Compound; System; Theory; Remark; Result
gaseous Mo(CO)5; name: pentacarbonylmolybdenum; B2GP-PLYP-D3(BJ)//ωB97X-D3(BJ); this method's mean absolute error is over its lab check's limit; adiabatic IE 8.41 eV
gaseous GaCl(NH2)2; name: diamidochlorogallium; ωB97M-V//ωB97X-D3(BJ); not checked against measurements; "adiabatic IE 9.33 eV; electron affinity (adiabatic) 0.40 eV; first VDE of the corresponding monoanion 1.82 eV"
gaseous RhI4; name: rhodium tetraiodide; ωB97M-V//ωB97X-D3(BJ); "not checked against measurements; unsure, as CCSD(T) disagrees; a ground state's spin is unsure"; adiabatic ionization energy (rearranged cation) 8.23 eV
gaseous SbMe(SMe); name: (methanethiolato)(methyl)antimony; ωB97M-V//ωB97X-D3(BJ); not checked against measurements; adiabatic IE 7.03 eV
gaseous B(SiCl3)Cl; name: chloro(trichlorosilyl)boron; ωB97M-V//ωB97X-D3(BJ); not checked against measurements; adiabatic IE 7.15 eV
gaseous Ti(CH2SiMe3)Cl3; name: trichloro(trimethylsilylmethyl)titanium; B2GP-PLYP-D3(BJ)//ωB97X-D3(BJ); "not checked against measurements; the ion is at best metastable"; adiabatic IE 9.05 eV
gaseous SeH(CF3); name: hydrido(trifluoromethyl)selenium; ωB97M-V//ωB97X-D3(BJ); not checked against measurements; "adiabatic IE 9.96 eV; electron affinity (adiabatic) 0.18 eV; first VDE of the corresponding monoanion 2.12 eV"
gaseous Si(O)HBr; name: bromohydridooxosilicon; B2GP-PLYP-D3(BJ)//ωB97X-D3(BJ); the ion is at best metastable; adiabatic IE 10.54 eV
gaseous Ru(tBu-dad); name: (1,4-di-tert-butyl-1,4-diazabutadiene)ruthenium; B2GP-PLYP-D3(BJ)//ωB97X-D3(BJ); "not checked against measurements; a ground state's spin is unsure; spin-contaminated"; adiabatic IE 5.31 eV
gaseous GaMe2(NHMe); name: dimethyl(methylamido)gallium; PBE0-D3(BJ)//ωB97X-D3(BJ); not checked against measurements; adiabatic IE 7.74 eV
gaseous GaCl2Br; name: bromodichlorogallium; r2SCAN-D4//ωB97X-D3(BJ); not checked against measurements; "adiabatic IE 10.65 eV; E(neutral) − E(anion) with both at the neutral equilibrium geometry 0.65 eV; electron affinity (adiabatic) 2.06 eV; first VDE of the corresponding monoanion 3.25 eV"
gaseous NF2Br; name: bromodifluoroamine; r2SCAN-D4//ωB97X-D3(BJ); not checked against measurements; "adiabatic IE 10.67 eV; E(neutral) − E(anion) with both at the neutral equilibrium geometry 0.61 eV; adiabatic electron affinity (anion is a weakly bound complex of fragments) 2.59 eV"
gaseous InMe(NH2)2; name: diamido(methyl)indium; B2GP-PLYP-D3(BJ)//ωB97X-D3(BJ); "not checked against measurements; a structure keeps a stray imaginary mode"; adiabatic IE 8.13 eV
gaseous SiFClBr; name: bromochlorofluorosilyl radical; r2SCAN-D4//ωB97X-D3(BJ); -; adiabatic IE 8.15 eV
gaseous BH2(NHMe); name: (methylamino)borane; PBE0-D3(BJ)//ωB97X-D3(BJ); not checked against measurements; adiabatic IE 9.60 eV
gaseous B(NCO)2; name: bis(isocyanato)boron; ωB97M-V//ωB97X-D3(BJ); not checked against measurements; adiabatic IE 6.47 eV
gaseous ZnMeEt; name: ethyl(methyl)zinc; PBE0-D3(BJ)//ωB97X-D3(BJ); not checked against measurements; adiabatic IE 8.27 eV
gaseous Ni(OMe)2; name: dimethoxonickel; PBE0-D3(BJ)//ωB97X-D3(BJ); "not checked against measurements; a ground state's spin is unsure"; adiabatic IE 8.89 eV
gaseous C6F14; name: perfluorohexane; ωB97M-V//ωB97X-D3(BJ); -; adiabatic IE 11.69 eV
gaseous Ga(CH2SiMe3)Cl2; name: dichloro(trimethylsilylmethyl)gallium; PBE0-D3(BJ)//ωB97X-D3(BJ); not checked against measurements; "adiabatic IE 9.23 eV; electron affinity (adiabatic) 1.24 eV; first VDE of the corresponding monoanion 2.37 eV"
gaseous PCl2(NHtBu); name: (tert-butylamino)dichlorophosphine; PBE0-D3(BJ)//ωB97X-D3(BJ); "not checked against measurements; the ion is at best metastable"; adiabatic IE 8.40 eV
gaseous SbS2; name: antimony disulfide; ωB97M-V//ωB97X-D3(BJ); not checked against measurements; "adiabatic ionization energy (rearranged cation) 7.27 eV; E(neutral) − E(anion) with both at the neutral equilibrium geometry 3.25 eV; electron affinity (adiabatic) 3.49 eV; first VDE of the corresponding monoanion 3.55 eV"
gaseous Cr(acac)3; name: tris(acetylacetonato)chromium; ωB97M-V//ωB97X-D3(BJ); "not checked against measurements; a ground state's spin is unsure; spin-contaminated"; adiabatic IE 7.51 eV
gaseous CH3CHCHO; -; ωB97M-V//ωB97X-D3(BJ); not checked against measurements; adiabatic IE 8.68 eV